According to GFN1-xTB (tight binding), B4P3As in I-42m (-3% uniaxial strain along [001]) has a volume of 12.1 Å³/atom.